Simulation summary

O substituting for N (next to 4 Ge) in SnGe5N8 (space group R-3m) (1 in 16) was studied in PBEsol, where its unit cell dimension a equals 5.919 Å, its c equals 14.75 Å, its ⟨d⟩ from the doped site to its 4 NNs equals 2.115 Å and its relative variation of the volume per atom equals 1.436 %.
A neutral copper vacancy defect (Vac(Cu)) in AlCu2InO4 (space group P-3m1, no. 164) (supercell of 32 atoms) was studied in PBE, where its mean radial shift ⟨Δr⟩ of the defect's first neighbours (negative if inward) equals 0.074 Å and its maximum atomic displacement in the host lattice equals 0.092 Å.
The (010) face of TiMo (space group Cmmm, no. 65) (6.9 Å thick film) was studied in revPBE, where its surface energy γ equals 2.21 J m-2.
A 2D form of TiSSe (space group P3m1, no. 156) (3-layer) was studied in PBE+D3(BJ), where its density of states within about 0.2 eV of the Fermi energy equals 0.240 states/eV per atom.
In experiments on SnO2 (P42/mnm), the ionisation energy is 7.9 eV. The (100) face of rutile tin dioxide (space group P42/mnm, no. 136) (12.0 Å thick film) was studied in HSE06@PBE, where its ionization energy equals 9.37 eV.
The (110) face of HfTaC2 (space group P4/mmm, no. 123) (9.1 Å thick film) was studied in PBE, where its mean NN distance equals 2.206 Å, its film thickness (nucleus to nucleus) equals 6.911 Å and its minimum nearest-neighbour distance equals 2.076 Å.
Within PET-OMAD-S (machine-learned potential), InGaN2 (space group P3m1, no. 156) is found to have a cell volume per atom of 13.4 Å³/atom.
Within PBE, BaCaRu2O6 (space group Fm-3m, no. 225) is found to have a density of states within about 0.4 eV of the Fermi energy of 0.534 states/eV per atom, an electron spin polarization in an energy window around EF of -4.10 %, a shear modulus (VRH average) of 77.84 GPa, a Hill Young's modulus EH of 200.6 GPa, a highest Γ-point phonon frequency of the simulation cell of 656.7 cm⁻¹ and a highest spin magnetic moment among all atomic sites of 0.985 μ_B.
The (11-20) face of Al2PSb (space group R3m, no. 160) (12.4 Å thick film) was studied in PBE0@PBE, where its conduction band minimum below the vacuum level equals 3.70 eV.
Within r²SCAN, the (111) face of L12 Pt3Fe (8.9 Å thick film) (remark: not the ground state; doubtful) is found to have a density of states within about 0.2 eV of the Fermi energy of 0.821 states/eV per atom.
Within LDA (VWN), Ti2Se2STe (space group P3m1) is found to have a density of states within about 0.4 eV of the Fermi energy of 0.647 states/eV per atom.
Within HSE06@PBE, the (100) face of zirconium germanate (ZrGeO4) (space group C2/m, no. 12) (16.9 Å thick film) is found to have a calculated minimum vertical band gap of 5.463 eV.